DFT results

Q: What does PBEsol give for potassium incorporated on the calcium sublattice in Ba2CaTaO6 (C2/m, no. 12) (on 1 of 4 sublattice sites)?
A: The ΔE_sub is 6.00 eV.

Task: estimate the HSE06 result for InGaAl4As6 (Cm).
Answer: computed band-gap energy 1.85 eV

Q: What does PET-OMat-S (machine-learned potential) give for indium incorporated on the palladium sublattice in SrPdAgGe2 (I-4m2, no. 119) (on 1 of 5 sublattice sites)?
A: The ΔE_sub is 0.60 eV.

Q: What does LDA give for TiNb2TaC4 (P4/mmm)?
A: The near-Fermi-level density of states (DOS, window half-width ≈ 0.4 eV) is 0.351 states/eV per atom.

In experiments on CuI (F-43m), the electron affinity is 3 eV.
Q: What does BLYP give for a (110)-oriented γ-CuI surface (F-43m, no. 216) (12.6-Å-thick slab)?
A: The conduction band minimum below the vacuum level is 2.86 eV.

Q: What does r2SCAN give for CsKAc2Cl8 (Imma, no. 74) (remark: doubtful)?
A: The m_h* (harmonic average over directions) is 5.512 m_0.

Task: estimate the PBEsol result for a (100)-oriented SrAu2SiSe4 surface (I222, no. 23) (6.6-Å-thick slab).
Answer: surface formation energy 0.34 J/m^2

Q: What does PBEsol give for RbAgBr3 (I4/m, no. 87)?
A: The heat of formation is -1.03 eV per atom.

Task: estimate the HSE12s+SOC result for a (10-10)-oriented SrCa2Te3 surface (P-3m1, no. 164) (11.8-Å-thick slab).
Answer: computed band-gap energy 1.07 eV

Task: estimate the HSE06 result for a neutral Zn-on-Cd antisite (site 1 of 3) in MgCd3Zn2Se6 (P3m1) (48-atom cell).
Answer: computed largest energy gap near the Fermi level 1.791 eV and computed energy gap between occupied and unoccupied states 1.791 eV

Task: estimate the PBEsol result for carbon incorporated on the boron sublattice in TbRh3B2 (P6/mmm, no. 191) (on 1 of 12 sublattice sites).
Answer: ΔE_sub 1.84 eV

When ZnS0.5Te0.5 (alloy) is measured, the band gap is 2.36 eV.
Task: estimate the r²SCANh result for ordered ZnS0.5Te0.5 (Cm, no. 8).
Answer: computed largest energy gap near the Fermi level 1.277 eV and computed energy gap between occupied and unoccupied states 1.277 eV

Q: What does PBEsol+SOC give for a neutral niobium vacancy (site 2 of 2) in YLuNb2O8 (P2, no. 3) (periodic cell with 24 atoms)?
A: The net spin magnetization integrated over the cell is 4.992 μB, the maximum local spin moment is 0.900 μB and the largest single-atom μ_orb (magnitude) is 0.020 μB.

Q: What does r2SCAN give for a (11-20)-oriented AlBiS2 surface (R-3m, no. 166) (10.5-Å-thick slab)?
A: The surface formation energy is 0.43 J/m^2.

Task: estimate the PET-MAD-S 1.6 (machine-learned potential) result for Cu2GaBSe4 (Ama2, no. 40).
Answer: mean atomic volume 19.4 Å3/atom

Q: What does TASK give for tantalum incorporated on the cadmium sublattice in CdAs2 (I4122, no. 98) (on 1 of 8 sublattice sites)?
A: The net spin magnetization integrated over the cell is 1 μB and the maximum local spin moment is 0.783 μB.

Task: estimate the HSE12 result for In2AlAsSb2 (P1, no. 1) (remark: doubtful).
Answer: n at 589 nm 3.955

Task: estimate the SevenNet-0 (machine-learned potential) result for iodine incorporated on the selenium sublattice (next to 1 Ba, 3 Sn and 2 Sr) in BaSrSn2Se4 (P2/m, no. 10) (on 1 of 16 sublattice sites).
Answer: ΔE_sub -0.53 eV

Q: What does r2SCAN give for antimony incorporated on the selenium sublattice (site 1 of 6) in a sheet of WMo4S4Se6 (on 1 of 12 sublattice sites) (remark: doubtful)?
A: The net spin magnetization integrated over the cell is 1 μB.

Task: estimate the r²SCAN+SOC result for a neutral calcium vacancy (site 1 of 2) in Ca8Pt5Au (I-4, no. 82) (periodic cell with 28 atoms).
Answer: near-Fermi-level density of states (DOS, window half-width ≈ 0.4 eV) 0.390 states/eV per atom

Task: estimate the r2SCAN result for a neutral yttrium vacancy (next to 4 Sc and 8 Y) in MgY2Sc (P4mm, no. 99) (periodic cell with 32 atoms).
Answer: average outward breathing displacement of the defect's nearest neighbours 0.021 Å and largest atomic shift in the host crystal 0.063 Å

Q: What does PBEsol give for a (100)-oriented Zr2Zn3 surface (P4/mbm, no. 127) (9.7-Å-thick slab)?
A: The surface formation energy is 1.92 J/m^2.

Q: What does MS1 give for aluminum incorporated on the nickel sublattice in NiHfP2 (P4/nmm, no. 129) (on 1 of 8 sublattice sites) (remark: doubtful: it includes the strain energy of another functional's geometry)?
A: The ΔE_sub is 0.63 eV.

Q: What does mTASK give for a (100)-oriented BaFeRhAs2 surface (I-4m2, no. 119) (6.0-Å-thick slab)?
A: The near-Fermi-level density of states (DOS, window half-width ≈ 0.2 eV) is 0.296 states/eV per atom, the spin polarisation of the electronic states near the Fermi level is 4.34 % and the maximum local spin moment is 3.132 μB.

Q: What does PBEsol give for Sn2SiGeO8 (C2, no. 5)?
A: The bulk modulus is 8 GPa.

Q: What does r2SCAN give for a (100)-oriented Ti5MoCu2 surface (I4/mmm, no. 139) (8.9-Å-thick slab)?
A: The mean nearest-neighbour distance is 2.587 Å, the film thickness t from the outermost nuclear positions is 6.895 Å and the shortest interatomic contact is 2.541 Å.

Task: estimate the GAM result for Mo4Cr2S4AsSe7 (Pm, no. 6) (near pair) (remark: doubtful: the moment doesn't fit the electron count, so bands are partly filled on this k-mesh).
Answer: net spin magnetization integrated over the cell 8.625 μB and maximum local spin moment 2.760 μB

Q: What does r²SCAN+SOC give for a (010)-oriented V9W surface (P21/m, no. 11) (4.2-Å-thick slab)?
A: The near-Fermi-level density of states (DOS, window half-width ≈ 0.2 eV) is 1.577 states/eV per atom.

Q: What does r²SCAN+SOC give for molybdenum incorporated on the niobium sublattice (site 1 of 2) in ZrNb2WN4 (P3m1, no. 156) (on 1 of 8 sublattice sites)?
A: The near-Fermi-level density of states (DOS, window half-width ≈ 0.4 eV) is 0.295 states/eV per atom.

Task: estimate the HSE06 result for a (100)-oriented Ir5Co4 surface (I4/mmm, no. 139) (7.8-Å-thick slab) (remark: not the ground state).
Answer: electron work function 4.31 eV

Task: estimate the MS-PBEl result for a (10-10)-oriented Y3Ag3Si2Ge surface (P-62m, no. 189) (6.0-Å-thick slab).
Answer: electron work function 2.87 eV

Task: estimate the mBEEF result for a (110)-oriented RbAuC2 surface (P4/mmm, no. 123) (9.5-Å-thick slab) (remark: doubtful: it includes the strain energy of another functional's geometry).
Answer: surface formation energy 0.16 J/m^2